Simulation summary

We ran PBE on a neutral germanium-on-silicon antisite defect (site 5 of 5) in C3 Ge2 Si5 (Cm) (30-atom supercell) and found that its displacement d_max of the most displaced host atom is 0.089 Å.
We ran PBE+D3(BJ) on neutral interstitial tellurium in Sb1 Sc1 Se1 Te2 (R3m) (35-atom supercell) and found that its displacement d_max of the most displaced host atom is 1.383 Å.
We ran PBE on neutral interstitial oxygen in MgCdSn2O6 (magnesium cadmium tin oxide) (R3) (40-atom supercell) and found that its displacement d_max of the most displaced host atom is 0.784 Å.
When a neutral H interstitial in CaCl2-type SiO2 (Pnnm) (under +0.8% of biaxial strain in the (100) plane, 24-atom cell) is calculated with PBEsol, the displacement d_max of the most displaced host atom is 0.200 Å.
We ran PBEsol on neutral interstitial silicon in BaPtSi3 (barium platinum silicide) (I4mm) (25-atom supercell) and found that its displacement d_max of the most displaced host atom is 0.677 Å.
When a neutral hydrogen interstitial in Ge1 Si1 (P3m1) (32-atom supercell) is calculated with PBEsol, the displacement d_max of the most displaced host atom is 0.471 Å.
When a neutral lithium interstitial in Ge1 O8 Si1 Sn2 (Cmm2) (24-atom supercell) is calculated with PBE, the displacement d_max of the most displaced host atom is 0.137 Å.
When a neutral boron interstitial in tetrataenite (NiFe) (32-atom supercell) is calculated with PBEsol, the displacement d_max of the most displaced host atom is 0.143 Å.
We ran PBE on a neutral hydrogen interstitial in α-As (32-atom supercell) and found that its displacement d_max of the most displaced host atom is 0.249 Å.
We ran PBEsol on a neutral O interstitial in Zn3CdSn2O8 (Pm) (28-atom cell) and found that its displacement d_max of the most displaced host atom is 0.675 Å.
When a neutral N vacancy (next to 2 Si) in Zr3Si3N8 (R3) (28-atom cell) is calculated with r2SCAN, the displacement d_max of the most displaced host atom is 0.289 Å.
When neutral interstitial germanium in Ge1 N8 Si5 (Pm) (28-atom supercell) is calculated with PBEsol, the displacement d_max of the most displaced host atom is 0.240 Å.
When neutral interstitial antimony in Al4 P1 Sb3 (P-42m) (32-atom supercell at -1% (001) epitaxial strain) is calculated with PBEsol, the displacement d_max of the most displaced host atom is 1.167 Å.
When a neutral copper interstitial in Ge1 O6 Si2 (C2) (54-atom supercell) is calculated with PBE, the displacement d_max of the most displaced host atom is 0.124 Å.
When the neutral oxygen vacancy (site 1 of 4) in andalusite (Al2SiO5) (32-atom supercell) is calculated with r2SCAN, the displacement d_max of the most displaced host atom is 0.259 Å.
When a neutral Si interstitial in PtPdSi2 (P21/m) (32-atom cell) is calculated with PBEsol, the displacement d_max of the most displaced host atom is 0.472 Å.
When neutral interstitial aluminum in Al1 As1 In1 P1 (Pm) (24-atom supercell) is calculated with r2SCAN, the displacement d_max of the most displaced host atom is 0.144 Å.
We ran PBEsol on neutral interstitial sodium in As1 Na2 Sb1 Zn2 (P4mm) (24-atom supercell) and found that its displacement d_max of the most displaced host atom is 0.430 Å.
We ran PBE on the neutral oxygen vacancy (site 2 of 5) in As2 Bi1 O10 Sb1 (P-1) (28-atom supercell) and found that its displacement d_max of the most displaced host atom is 0.210 Å.
We ran PBEsol on neutral interstitial sulfur in C1 Mg2 S1 Sr1 (P3m1) (30-atom supercell) and found that its displacement d_max of the most displaced host atom is 0.609 Å.
When a neutral Si vacancy (next to 1 C) in Si2CSn (R3m) (28-atom cell) is calculated with PBE, the displacement d_max of the most displaced host atom is 0.513 Å.
We ran PBEsol on neutral interstitial aluminum in Al1 C4 Si1 Ta6 (P-6m2) (48-atom supercell) and found that its displacement d_max of the most displaced host atom is 0.878 Å.
When neutral interstitial antimony in As1 Ga2 In1 Sb2 (P3m1) (24-atom supercell) is calculated with PBEsol, the displacement d_max of the most displaced host atom is 2.122 Å.
When neutral interstitial barium in Ba2TiNbO6 (barium titanium niobium oxide) (P4/mmm) (30-atom supercell) is calculated with PBEsol, the displacement d_max of the most displaced host atom is 0.541 Å.